Calculated properties

Task: estimate the r²SCAN+rVV10 result for a-Se-Sb-Ge (30 at.% Sb and 26 at.% Ge, balance Se) (remark: a learned potential made the glass).
Answer: density 5.17 g/cm³

Task: estimate the r²SCAN+rVV10 result for amorphous Ge40Si13Se47 (remark: a learned potential made the glass).
Answer: density 4.373 g/cm³, Young's modulus 33.625 GPa, mean coordination 3.043, mean bond length 2.426 Å and formation energy -0.155 eV/atom

Q: What does r²SCAN+rVV10 give for a-La-Zr-O (cation ratio La:Zr = 90:10) (remark: a learned potential made the glass)?
A: The density is 6.06 g/cm³.

Task: estimate the r²SCAN+rVV10 result for amorphous Al36La32Si32 oxynitride with 32% N (remark: a learned potential made the glass).
Answer: density 4.325 g/cm³, Young's modulus 109.980 GPa, mean coordination of the cations 4.988, mean bond length 2.105 Å and formation energy -2.704 eV/atom

Q: What does r²SCAN+rVV10 give for amorphous Si81B19 oxynitride with 31% N (remark: a learned potential made the glass)?
A: The density is 2.443 g/cm³, the Young's modulus is 108.876 GPa, the mean coordination of the cations is 3.794, the mean bond length is 1.630 Å and the formation energy is -2.213 eV/atom.

Task: estimate the r2SCAN result for Fe-Si-Zr metallic glass (12 at.% Si and 12 at.% Zr, balance Fe) (remark: a learned potential made the glass).
Answer: density 7.144 g/cm³, mean coordination 12.475, mean bond length 2.657 Å and formation energy -0.058 eV/atom

Q: What does r²SCAN+rVV10 give for a-Si₁₉.₅B₁₁.₆Al₁₀.₄O₃₁N₂₇.₅ (remark: a learned potential made the glass)?
A: The density is 2.632 g/cm³, the Young's modulus is 136.781 GPa, the mean coordination of the cations is 3.782, the mean bond length is 1.675 Å and the formation energy is -1.960 eV/atom.

Task: estimate the r²SCAN+rVV10 result for amorphous Ti61Y23Mg16 oxide (remark: a learned potential made the glass).
Answer: density 4.177 g/cm³, Young's modulus 117.001 GPa, mean coordination of the cations 5.784, mean bond length 2.055 Å and formation energy -3.420 eV/atom

Task: estimate the r²SCAN+rVV10 result for amorphous zinc gallium tungsten oxide (Zn₀.₆₁Ga₀.₂₆W₀.₁₃O₁.₃₉) (remark: a learned potential made the glass).
Answer: density 5.81 g/cm³

Q: What does r²SCAN+rVV10 give for amorphous Al81Nb19 oxide (remark: a learned potential made the glass)?
A: The density is 3.665 g/cm³, the Young's modulus is 144.390 GPa, the mean coordination of the cations is 4.838, the mean bond length is 1.854 Å and the formation energy is -3.137 eV/atom.

Task: estimate the a learned potential result for amorphous yttrium silicon aluminum oxide (Y₀.₃₆Si₀.₃₄Al₀.₃O₁.₆₇).
Answer: density 3.615 g/cm³, number density 76.114 atoms/nm³ and mean coordination of the cations 5.025

Task: estimate the r²SCAN+rVV10 result for amorphous zirconium hafnium tantalum oxide (Zr₀.₄₄Hf₀.₃₇Ta₀.₁₉O₂.₀₉₅) (remark: a learned potential made the glass).
Answer: density 7.57 g/cm³

Q: What does r²SCAN+rVV10 give for a-Se-As-In (34 at.% As and 9 at.% In, balance Se) (remark: a learned potential made the glass)?
A: The density is 4.68 g/cm³.

Task: estimate the r²SCAN+rVV10 result for amorphous silicon lanthanum oxide (Si₀.₆₁La₀.₃₉O₁.₈₀₅) (remark: a learned potential made the glass).
Answer: density 4.18 g/cm³

Task: estimate the r²SCAN+rVV10 result for a-Te-Ge-In-Se (28 at.% Ge, 8 at.% In and 5 at.% Se, balance Te) (remark: a learned potential made the glass).
Answer: density 5.464 g/cm³, Young's modulus 23.551 GPa, mean coordination 2.883, mean bond length 2.714 Å and formation energy -0.036 eV/atom

Task: estimate the r²SCAN+rVV10 result for amorphous tantalum aluminum hafnium oxide (Ta₀.₅₅Al₀.₃Hf₀.₁₅O₂.₁₂₅) (remark: a learned potential made the glass).
Answer: density 7.054 g/cm³, Young's modulus 122.780 GPa, mean coordination of the cations 5.503, mean bond length 1.957 Å and formation energy -3.180 eV/atom

Task: estimate the r²SCAN+rVV10 result for amorphous Ge30Sb19Sn12Te39 (remark: a learned potential made the glass).
Answer: density 5.80 g/cm³

Task: estimate the r²SCAN+rVV10 result for a-Hf-Ta-Zr-O (cation ratio Hf:Ta:Zr = 76:17:7) (remark: a learned potential made the glass).
Answer: density 9.021 g/cm³, Young's modulus 142.889 GPa, mean coordination of the cations 6.378, mean bond length 2.087 Å and formation energy -3.597 eV/atom

Q: What does r2SCAN give for Co-Ta-B metallic glass (12 at.% Ta and 11 at.% B, balance Co) (remark: a learned potential made the glass)?
A: The density is 10.3 g/cm³.

Q: What does r²SCAN+rVV10 give for amorphous Ta52Ti48 oxide (remark: a learned potential made the glass)?
A: The density is 6.15 g/cm³.

Task: estimate the r²SCAN+rVV10 result for amorphous hafnium yttrium oxide (Hf₀.₆₈Y₀.₃₂O₁.₈₄) (remark: a learned potential made the glass).
Answer: density 8.214 g/cm³, Young's modulus 144.478 GPa, mean coordination of the cations 6.538, mean bond length 2.180 Å and formation energy -3.790 eV/atom

Task: estimate the r²SCAN+rVV10 result for amorphous Hf80Si12Y8 oxynitride with 34% N (remark: a learned potential made the glass).
Answer: density 8.774 g/cm³, Young's modulus 148.407 GPa, mean coordination of the cations 5.865, mean bond length 2.115 Å and formation energy -2.927 eV/atom

Q: What does r²SCAN+rVV10 give for amorphous As13Te63Se24 (remark: a learned potential made the glass)?
A: The density is 5.34 g/cm³.

Q: What does r²SCAN+rVV10 give for amorphous silicon boron lanthanum oxide (Si₀.₅₇B₀.₂₃La₀.₂O₁.₇₈₅) (remark: a learned potential made the glass)?
A: The density is 3.251 g/cm³, the Young's modulus is 56.449 GPa, the mean coordination of the cations is 4.405, the mean bond length is 1.881 Å and the formation energy is -3.047 eV/atom.

Q: What does r²SCAN+rVV10 give for a-In-Sn-Ga-Zn-O (cation ratio In:Sn:Ga:Zn = 84:6:5:5) (remark: a learned potential made the glass)?
A: The density is 6.774 g/cm³, the Young's modulus is 112.996 GPa, the mean coordination of the cations is 5.580, the mean bond length is 2.139 Å and the formation energy is -1.781 eV/atom.

Q: What does r²SCAN+rVV10 give for a-IZO (In:Zn = 81:19) (remark: a learned potential made the glass)?
A: The density is 6.74 g/cm³.

Q: What does r²SCAN+rVV10 give for a-Hf-Mg-La-O (cation ratio Hf:Mg:La = 79:16:5) (remark: a learned potential made the glass)?
A: The density is 8.60 g/cm³.

Q: What does r²SCAN+rVV10 give for amorphous Ti30Si26Ta25Nb19 oxide (remark: a learned potential made the glass)?
A: The density is 4.401 g/cm³, the Young's modulus is 75.822 GPa, the mean coordination of the cations is 5.011, the mean bond length is 1.856 Å and the formation energy is -3.029 eV/atom.

Q: What does r²SCAN+rVV10 give for a-Zr₂₆.₈Hf₉.₃Al₂.₇O₃₀.₆N₃₀.₆ (remark: a learned potential made the glass)?
A: The density is 6.56 g/cm³.

Q: What does a learned potential give for a-Te-Ge-Sb-Se (34 at.% Ge, 16 at.% Sb and 8 at.% Se, balance Te)?
A: The density is 5.493 g/cm³, the number density is 31.784 atoms/nm³ and the mean coordination is 3.086.

Q: What does r²SCAN+rVV10 give for a-Si₂₆.₅Ca₁₀.₈B₄.₁O₃₅.₇N₂₂.₈ (remark: a learned potential made the glass)?
A: The density is 2.797 g/cm³, the Young's modulus is 112.907 GPa, the mean coordination of the cations is 4.453, the mean bond length is 1.929 Å and the formation energy is -2.283 eV/atom.

Task: estimate the a learned potential result for amorphous Ge31Si8Se61.
Answer: density 4.115 g/cm³, number density 33.976 atoms/nm³ and mean coordination 2.768